Computed values

r2SCAN, with independent particles run on B20 MnSi (P213), gap: HSE06, wavelength: 248, period: 100, width: 30, height: 150 finished: real part of the film's complex refractive index at 248 nm = 3.03, imaginary refractive index k of the film at 248 nm = 1.81